Computed values

Si(100)(2×1)-Cl, one Cl atop each dimer atom, etch step (*O)2(*SiCl)SiCl + Cl(g) → (*O)(*SiCl)SiCl2 + *O• (Cl• breaking the Si-O back bond, from the Si side; O inserted in two of its back bonds), 1.18 nm² cell by r2SCAN+rVV10 (remark: other bonds change too; without the halogen atom's spin-orbit coupling) → zero-point contribution to the reaction energy, referenced to the separated reactants and taken to the product 0.02 eV
fourth transition state in the aqueous cleavage of the Si-Si bond of SiH2-SiH2 in the ring SiH2(SiH2)5 (a cluster model of amorphous silicon) by F⁻, 3 further explicit waters, etchant at 1 mol/L, associative path; at this point: H transfer by ωB97M-V/SMD//B3LYP-D4 → intrinsic atomic orbital (IAO) charge on the Si center 0.93 e, charge of the departing Si atom in the intrinsic atomic orbital basis -0.08 e
rearranged form of bare monoclinic HfO2(001), then modified (added HCl: 5.7 per nm²), recoil ejection of HfCl from the surface, kick along the outward normal to the group HfCl as a whole, which has 5 Hf-O and 1 Hf-Cl bonds to the surface and whose Hf lies 2.21 Å below the highest atom, 1.06 nm² cell at 0 K by RPBE on r2SCAN geometries (remark: not checked against measurements) → frozen-fragment dissociation energy for loss of neutral HfCl 17.54 eV
indium gallium oxide (amorphous, 2 In per 1 Ga), In atom (bonded to 5 O; 3.82 Å from the defect) at interstitial H (charge +1; as a hydroxyl; nearest metals Ga at 2.6 Å, In at 2.7 Å, In at 2.8 Å, In at 2.8 Å and Ga at 3.1 Å) by LAK on r2SCAN geometries (remark: such values missed their lab check, which had only other elements; a learned potential made the glass) → ¹¹⁵In NMR quadrupolar coupling parameter C_Q -345 MHz
Ti(CH₃CH(CH₃)O)4(g) + HI(g) → Ti(CH₃CH(CH₃)O)3I(g) + CH₃CH(CH₃)OH(g) by ωB97X-D3(BJ) → new Ti–I bond length in the first product 2.60 Å, Mayer bond order between the newly bonded Ti and I atoms in the first product 0.99, charge on Ti in the first product from Hirshfeld population analysis 0.50 e, length of the new hydrogen–oxygen bond in the second reaction product 0.96 Å, H-O Mayer BO (bond formed, product 2) 0.98
a regular Si-Ge bond near the interface of SiO2 on Ge(001), 0.2 Å into the amorphous SiO2 from interface 2, total charge 0, reaction: Si-Ge + H2O → Si-OH + H-Ge by r2SCAN+rVV10 + transition-state theory with a kT/h prefactor (remark: one path at one site in one model; not checked against measurements) → decadic logarithm of the forward rate constant in 1/s, corrected for zero-point energy, at 125 °C 2.1, decadic logarithm of the forward rate constant in 1/s, corrected for zero-point energy, at 400 °C 6.8, log10 kr (s⁻¹, ZPE-corrected, T = 125 °C) 0.3, log10 kr (s⁻¹, ZPE-corrected, T = 400 °C) 5.7
phosphorus substituting for silicon with added hydrogen close to the interface between Si₃N₄ and Si(001), 9.3 Å into the Si from interface 1 by r2SCAN (remark: one site in one model; the passivant doesn't stay bonded at the defect; its depth differs with its charge; not checked against measurements) → ΔE_rxn for passivation (ref. molecular H₂, EF at Si midgap, neg. = exothermic) 1.15 eV
amorphous In-Ga-Zn oxide (In:Ga:Zn = 2:3:1), O atom (bonded to 1 In and 2 Ga; 3.41 Å from the defect) at interstitial H (charge +1; as a hydroxyl; nearest metals Ga at 2.6 Å, In at 2.7 Å, In at 2.7 Å, Zn at 3.2 Å and Ga at 3.2 Å) by HSE06 on r2SCAN geometries (remark: such values missed their lab check; a learned potential made the glass; includes a lasting rearrangement of the glass) → ¹⁷O C_Q 4.96 MHz
H₂F₃⁻-induced splitting of Si(CH₃)₃-NHSiH₃ (SiCN model cluster) at its Si–N bond under aqueous conditions, 3 further explicit waters, etchant at 1 mol/L, direct path with no adduct by ωB97M-V/SMD//B3LYP-D4 (remark: this method missed its lab check) → reactant complex (RC) electronic energy relative to infinitely separated reactants -47.6 kJ mol⁻¹, TS ΔEel vs. isolated reactants (Si-F forming, Si-N breaking, H transfer) -9.1 kJ mol⁻¹, electronic energy of the exit-channel complex relative to the separated-reactant asymptote -80.9 kJ mol⁻¹
amorphous InGaZnO₄ quenched at 3 K/ps, O atom (bonded to 1 In, 1 Ga and 1 Zn; 2.57 Å from the defect) at an O vacancy holding one H (charge -1; as H on metal; the missing O was bonded to 2 In and 2 Zn; nearest metals In at 1.7 Å, Zn at 1.9 Å, In at 2.1 Å, Zn at 2.4 Å and Ga at 3.4 Å) by HSE06 on r2SCAN geometries (remark: such values missed their lab check; a learned potential made the glass; it may ionize in a larger cell; metals trap two of the electrons, and in HSE06 such forms are almost never as stable as charge +1) → ¹⁷O C_Q 4.66 MHz
CdI₂/CdI₂ bilayer in AbC CbA registry with the top layer rotated in plane by 180°, sites lettered from the bottom, anions in capitals by LDA (remark: not checked against measurements) → energy difference relative to the AbC AcB stacking configuration 68.44 meV per unit cell, interlayer spacing d (between the facing atomic planes) 4.092 Å
1L H-MoTe₂ on polar 1L Ga₂Te₃ (α-In₂Se₃ type), 2×2 on √3×√3 cells, rotated by 30°, the polar layer strained to fit, the polar layer's dipole away from H-MoTe2, which lies on its sixfold side by rev-vdW-DF2 (remark: not checked against measurements; rough, as the gap is nearly or fully closed) → E_VBM − E_vac (top side) -5.025 eV, vacuum-aligned CBM (top-side vacuum reference) -4.988 eV
clean molybdenum (110) surface, ordered monolayer of the alcohol C4H10O (R-OH → RO* + ½ H2, R = butyl), 4.77 molecules per nm², 1 per cell by rev-vdW-DF2 (remark: this kind of calculation missed its lab check; such changes were mostly too negative) → work-function modification Δϕ due to the coating -2.12 eV
S replacing a dangling-bond N atom whose back-bonds go to two Al and one Ga, near an interface of SiO₂ on polar Al₀.₂₅Ga₀.₇₅N, 1.0 Å into the Al0.25Ga0.75N from interface 2, the N face, (000-1), of Al0.25Ga0.75N against SiO2 by TASK (remark: one site in one model; shallow levels aren't counted) → equilibrium defect charge state across the full band gap of Al₀.₂₅Ga₀.₇₅N 0.00 e
gaseous Rh(NH3), name: amminerhodium by binary-encounter-Bethe (BEB) theory on Hartree-Fock orbitals with an ωB97M-V threshold (remark: not checked against measurements) → maximum total electron-impact ionization cross section 11.3 Å²
product complex of the gas-phase protolysis TaCp(CO)4 + HCl → TaCl(CO)4 + CpH, singlet by PBE0-D3(BJ)//ωB97X-D3(BJ) (remark: not checked against measurements) → H(298 K) − ΣH(free reactants, 298 K) 21.0 kJ mol⁻¹